{"formula": "amorphous phase of GeSe", "case": "reaction Ge-Ge + NH3 → Ge-NH2 + H-Ge of one molecule with one Ge-Ge bond, at one 2.5 Å bond picked for a low transition state, with the attacked Ge bonded to 4 Ge, and the leaving Ge to 3 Se and 1 Ge at angles of 92°, 93° and 148° to the bond, in the product", "xc": "r²SCAN+rVV10", "remark": "a learned potential made the glass; other bonds change too", "net atomic charge on the attacked Ge (Bader) [e]": 0.47, "Bader charge q(Ge) of the leaving atom [e]": 1.26, "Bader charge on the N atom of the molecule [e]": -1.39, "q_Bader(transferred H) [e]": -0.34}
{"formula": "a-InGaZnO4 terminated by OH at an areal density of 6.9 nm⁻²", "case": "band of the Al-Cl stretch of Cl bonded to Al (mixed with the Zn-O stretch of O bonded to Al and two Zn; one mode per cell) at the reacting site after the step O-H* + O-AlCl2* → (O)2AlCl* + HCl (earlier: AlCl3 monomer binds at O-H and loses Cl as HCl), 1.2 nm² cell", "xc": "r²SCAN+rVV10", "remark": "not checked against measurements; one small patch, and a learned potential made the glass; other bonds also changed, which the equation doesn't show; the product may have lower forms; less sure, as it couples to atoms that were held", "out-of-plane IR intensity per cell [km/mol]": 0.0}
{"formula": "CoSi", "sg": "P213", "case": "free-standing 0.62 nm thick (110) film, 12 atomic layers, both faces Si-terminated and cut 0.58 Å above the next Co/Si layer, with 3.7 Cl atoms/nm² adsorbed in an ordered layer on the top face, 300 K, current along [1-10]", "xc": "PBEsol on rescaled r²SCAN geometries", "remark": "not checked against measurements; functionals differ widely on its moments", "Sharvin conductance per width GSh/W at a Fermi-level offset of -0.2 eV [G₀/nm]": 1.51, "Sharvin conductance per width GSh/W at a Fermi-level offset of -0.1 eV [G₀/nm]": 2.54, "Sharvin conductance per width GSh/W at a Fermi-level offset of +0.1 eV [G₀/nm]": 3.69, "Sharvin conductance per width GSh/W at a Fermi-level offset of +0.2 eV [G₀/nm]": 3.00}
{"formula": "GaSb", "sg": "F-43m", "case": "in uniaxial strain normal to (110), lateral lattice held", "xc": "HSE06 on r²SCAN geometries", "remark": "not checked against measurements", "σ_ideal (uniaxial strain, est. at r2SCAN ε_peak) [GPa]": 11.3}
{"formula": "wurtzite aluminum nitride", "sg": "P63mc, No. 186", "case": "Re_Al center, net spin 2 μB at charge +2 and 1 μB at charge +1", "xc": "DFT (r2SCAN)", "remark": "from an extrapolated curve; such barriers missed their lab check, and real ones can be far lower", "classical activation energy for electron capture at charge +2, from the CC diagram [eV]": 2.11}
{"formula": "amorphous In-Ga-Zn oxide (In:Ga:Zn = 2:3:1)", "case": "O atom (bonded to 1 In and 2 Ga; 3.94 Å from the defect) at an O vacancy with one H 6.0 Å away (charge -1; as H on metal; the missing O was bonded to 1 In and 2 Ga; the metals nearest to the vacant site are In at 2.0 Å, Zn at 2.3 Å, Ga at 2.5 Å, Ga at 3.0 Å and In at 3.1 Å)", "xc": "DFT (r2SCAN)", "remark": "not checked against measurements; a learned potential made the glass; it may ionize in a larger cell; metals trap two of the electrons, and in HSE06 such forms are almost never as stable as charge +1; without the cell's charged background, about 0.2 eV higher per unit of positive charge; with the core hole its sign may differ", "initial-state O 1s core-level shift (CLS) from the mean O binding energy in the defect-free film [eV]": 0.17, "O 1s BE shift (initial state only, same atom, defective minus pristine) [eV]": -0.14}
{"formula": "*H2O → *OH + *H on (CH3)3CN*-precovered Mo(110), 2.9 (CH3)3CN* nm⁻²", "case": "1.75 nm² cell", "xc": "harmonic transition-state theory on optB88-vdW//rev-vdW-DF2", "remark": "the same calculation in rev-vdW-DF2 missed its lab check on clean surfaces' barriers", "log10 of the forward rate coefficient in s⁻¹ at 200 °C": 10.5, "log10 of the forward rate coefficient in s⁻¹ at 300 °C": 10.8, "log10 of the forward rate coefficient in s⁻¹ at 400 °C": 11.0, "log10 of the reverse rate constant in s⁻¹ at 300 °C, per site at unit coverages": -3.1}
{"formula": "unsupported (001) nanosheet of 6 cation layers taken from the θ polymorph of Al2O3 (C2/m)", "case": "indexed on a 11.8 × 2.9 × 5.6 Å cell, 2×1 cell, with 3 H2O taken up on each face per 34 Å² cell", "xc": "r²SCAN+rVV10", "remark": "this method missed its lab check", "[E(slab + n H2O) − E(bare slab) − n E(H2O)]/n [eV]": -1.978}
{"formula": "GaAlAs2 (P-4m2) with Cd on 3.12% of the Ga sites (3.4×10²⁰ cm⁻³)", "case": "ordered alloy, periodic array of neutral dopants, at the undoped r2SCAN lattice, no spin-orbit coupling", "xc": "TASK on r²SCAN geometries", "remark": "the same calculation in HSE06 missed its lab check", "calculated band-gap change ΔEg for jellium hole doping of the pure host to the same carrier concentration [eV]": 0.007, "m*_opt (undoped host + jellium, same hole concentration) [m_0]": 0.465, "unscreened plasma energy Ep of the host crystal with the same hole density compensated by jellium instead of dopant ions [eV]": 1.01}
{"formula": "amorphous In-Ga mixed oxide with a molar In-to-Ga ratio of 1:2", "case": "O atom (of those within 4 Å) whose 1s level changes most at an O vacancy (charge 0)", "xc": "HSE06 on r²SCAN geometries", "remark": "such values missed their lab check; a learned potential made the glass; some sites may ionize in a larger cell; some sites include a lasting rearrangement of the glass", "mean magnitude of the ¹⁷O quadrupolar coupling constant C_Q over the 3 sites coordinated by 2 In and 2 Ga [MHz]": 2.66, "mean magnitude of the ¹⁷O quadrupolar coupling constant C_Q over the 14 sites coordinated by 1 In and 2 Ga [MHz]": 5.20}
{"formula": "the third transition state in the aqueous cleavage of the Si-N bond of Si(NH2)2(OH)-NHSiH3 (a cluster model of silicon nitride) by water", "case": "4 further explicit waters, in pure water, associative path; at this point: H transfer", "xc": "ωB97M-V/SMD//B3LYP-D4", "Si(central)–N(leaving) Wiberg index": 0.52, "intrinsic atomic orbital partial charge on the central silicon atom [e]": 1.77, "IAO partial charge of the leaving nitrogen atom [e]": -1.03}
{"formula": "osmium adatom on ruthenium (10-10)", "xc": "r²SCAN+rVV10", "remark": "this method missed its lab check on metal adatoms; functionals disagree on its spin; the slab's magnetism may be an artefact", "atomic adsorption energy with respect to the isolated atom (negative means binding) [eV]": -6.807}
{"formula": "Ni adatom on bare RuO2(110)", "xc": "RPBE", "remark": "the same calculation in r2SCAN+rVV10 missed its lab check on metal adatoms; the slab's magnetism may be an artefact", "atomic adsorption energy with respect to the isolated atom (negative means binding) [eV]": -2.631}
{"formula": "monolayer MoS2", "case": "one impact of a neutral 25 eV Ne atom, incident along the normal, on a line that passes 1.44 Å from S at the top and 1.89 Å from S at the top, slab at 0 K, at the moment of the greatest force on the projectile", "xc": "DFT (r2SCAN)", "remark": "not checked against measurements; one trajectory, not a mean", "potential energy change ΔE_pot from the resting slab and far-off projectile [eV]": 7.52}
{"formula": "bare Ta(110)", "case": "C atom (in C8H13Pt; bonded to H, 2 C and Pt, and to Ta of the surface) of reacted Pt(MeCp)Me3 (split into C8H13Pt (on Ta) and CH3 (on Ta)), coverage 0.81 per nm²", "xc": "r²SCAN on r²SCAN+rVV10 geometries", "remark": "other products may be lower", "Bader effective charge of carbon in the ground state [e]": -0.11, "q_Bader(C) with the core hole (hole charge included) [e]": -1.10, "number of electrons gained by the adsorbate on core-hole formation from Bader analysis, which overestimates the charge transfer": 0.75}
{"formula": "zinc blende GeSi", "case": "Pd_Si center, an ordered alloy, charge +1, spin 1/2, about C3v symmetry, nucleus: Ge with 4 Si at 2.40 Å, 3.86 Å from the atom with the most spin, mean of 3 alike", "xc": "hybrid DFT (HSE06)", "remark": "sensitive to the k-mesh; the isotropic part lacks core polarization", "smallest-magnitude principal value of the ⁷³Ge hyperfine tensor [MHz]": -6.23, "⁷³Ge hyperfine principal value A2 (ordered by magnitude) [MHz]": -6.46, "germanium-73 hyperfine interaction along the principal axis of strongest coupling [MHz]": -12.2}